DFT results

compound; system; functional; remark; polarization P from ionic displacements and formal charges [μC/cm2]
perovskite SrZrO3 with 1 Al substituting for Zr and 1 H interstitial per 8 formula units; lowest-energy configuration found, zero stress, space group P1, pseudocubic axes with a ≤ b ≤ c; r2SCAN+rVV10; "not checked against measurements; the cell is polar, so this may be a frozen ferroelectric's response; includes local shifts around the defects"; 1.1
perovskite BaTiO3 with 1 Ti replaced by Zn and 2 Ba by La in a supercell of 8 formula units; stress-free monoclinic Cm phase, most stable ordering found, pseudocubic frame with a ≤ b ≤ c; r2SCAN+rVV10; "not checked against measurements; the cell is polar, so this may be a frozen ferroelectric's response; includes local shifts around the defects"; 19.8
rutile-structured TiO2 with Ti-site co-substitution of 1 Bi and 1 Ta per 16-f.u. supercell; most stable configuration found, cell and ions fully relaxed, P1 symmetry, ideal rutile axes (a ≤ b); r2SCAN+rVV10; "not checked against measurements; the rutile cell can't hold a distortion that may lower it; functionals disagree on how polar it is; the cell is polar, so this may be a frozen ferroelectric's response; undoped rutile TiO2 comes out much too soft; includes local shifts around the defects"; 6.4
perovskite SrTiO3 with 1 Ca for Sr and 1 Hf for Ti in 8 formula units; one quasi-random cell, stress-free, space group P1, pseudocubic axes a ≤ b ≤ c; r2SCAN+rVV10; "not checked against measurements; the perovskite cell's tilts and polarity may come from its cation order; the cell is polar, so this may be a frozen ferroelectric's response; omits the quantum motion that keeps real SrTiO3 non-polar; includes local shifts around the defects"; 14.6
a (110) superlattice of perovskite SrTiO3 and CaTiO3; 3 and 1 cation planes in turn, stress-free, space group Pnc2, pseudocubic axes a ≤ b; DFT (PBEsol); "not checked against measurements; the cell is polar, so this may be a frozen ferroelectric's response; omits the quantum motion that keeps real SrTiO3 non-polar"; 18.5